First-principles data

## single Cu adatom on a coherently strained Mo bilayer on a substrate of W(110)
transition-state theory on PBEsol with r²SCAN+rVV10's prefactor results
remark: not checked against measurements; the added element's arrangement is assumed
surface-diffusion hop rate per path, lowest-barrier direction, 25 °C: 3.9e+07 s⁻¹
surface-diffusion hop rate per path, lowest-barrier direction, 100 °C: 3e+08 s⁻¹
surface-diffusion hop rate per path, lowest-barrier direction, 250 °C: 3e+09 s⁻¹
surface-diffusion hop rate per path, lowest-barrier direction, 400 °C: 1.1e+10 s⁻¹

## a single Ni adatom on bare θ-TaN(0001), ending in Ta
transition-state theory on RPBE with rev-vdW-DF2's prefactor results
remark: the same calculation in r2SCAN+rVV10 missed its lab check on barriers
surface-diffusion hop rate per path, lowest-barrier direction, 25 °C: 1.9e+07 s⁻¹
surface-diffusion hop rate per path, lowest-barrier direction, 100 °C: 2.1e+08 s⁻¹
surface-diffusion hop rate per path, lowest-barrier direction, 250 °C: 3.2e+09 s⁻¹
surface-diffusion hop rate per path, lowest-barrier direction, 400 °C: 1.5e+10 s⁻¹

## single Ni adatom on clean TiN(100)
transition-state theory on rev-vdW-DF2 with r²SCAN+rVV10's prefactor results
remark: the same calculation in r2SCAN+rVV10 missed its lab check on barriers
surface-diffusion hop rate per path, lowest-barrier direction, 25 °C: 210000 s⁻¹
surface-diffusion hop rate per path, lowest-barrier direction, 100 °C: 4.9e+06 s⁻¹
surface-diffusion hop rate per path, lowest-barrier direction, 250 °C: 1.8e+08 s⁻¹
surface-diffusion hop rate per path, lowest-barrier direction, 400 °C: 1.3e+09 s⁻¹

## a single Cu adatom on Cu(100) with Co in a quarter of its top layer
transition-state theory on RPBE with PBEsol's prefactor results
remark: not checked against measurements; the added element's arrangement is assumed
surface-diffusion hop rate per path, lowest-barrier direction, 25 °C: 640 s⁻¹
surface-diffusion hop rate per path, lowest-barrier direction, 100 °C: 58000 s⁻¹
surface-diffusion hop rate per path, lowest-barrier direction, 250 °C: 1e+07 s⁻¹
surface-diffusion hop rate per path, lowest-barrier direction, 400 °C: 1.8e+08 s⁻¹

## a single Cu adatom on monolayer MoTe2
transition-state theory on PBEsol with r²SCAN+rVV10's prefactor results
remark: the same calculation in r2SCAN+rVV10 missed its lab check on barriers
surface-diffusion hop rate per path, lowest-barrier direction, 25 °C: 1.5e+07 s⁻¹
surface-diffusion hop rate per path, lowest-barrier direction, 100 °C: 1.9e+08 s⁻¹
surface-diffusion hop rate per path, lowest-barrier direction, 250 °C: 3.7e+09 s⁻¹
surface-diffusion hop rate per path, lowest-barrier direction, 400 °C: 1.9e+10 s⁻¹

## a single H adatom on bare GaN(10-10)
transition-state theory on rev-vdW-DF2 with r²SCAN+rVV10's prefactor results
remark: the same calculation in r2SCAN+rVV10 missed its lab check on barriers
surface-diffusion hop rate per path, lowest-barrier direction, 25 °C: 1.2e-19 s⁻¹
surface-diffusion hop rate per path, lowest-barrier direction, 100 °C: 3.6e-13 s⁻¹
surface-diffusion hop rate per path, lowest-barrier direction, 250 °C: 9.6e-06 s⁻¹
surface-diffusion hop rate per path, lowest-barrier direction, 400 °C: 0.13 s⁻¹

## single Ir adatom on a pseudomorphic monolayer Ir film on Rh(111)
transition-state theory on r²SCAN+rVV10 with PBEsol's prefactor results
remark: not checked against measurements; the program warned about an electronic state; the slab's magnetism may be an artefact; the added element's arrangement is assumed
surface-diffusion hop rate per path, lowest-barrier direction, 25 °C: 9e+06 s⁻¹
surface-diffusion hop rate per path, lowest-barrier direction, 100 °C: 1.1e+08 s⁻¹
surface-diffusion hop rate per path, lowest-barrier direction, 250 °C: 1.9e+09 s⁻¹
surface-diffusion hop rate per path, lowest-barrier direction, 400 °C: 9.5e+09 s⁻¹

## lone Cu adatom on the Ta-alloyed Ru(0001) surface, with Ta in 25% of top-layer sites
transition-state theory on RPBE with r²SCAN+rVV10's prefactor results
remark: not checked against measurements; the added element's arrangement is assumed
surface-diffusion hop rate per path, lowest-barrier direction, 25 °C: 4.9e+07 s⁻¹
surface-diffusion hop rate per path, lowest-barrier direction, 100 °C: 4.1e+08 s⁻¹
surface-diffusion hop rate per path, lowest-barrier direction, 250 °C: 4.6e+09 s⁻¹
surface-diffusion hop rate per path, lowest-barrier direction, 400 °C: 1.8e+10 s⁻¹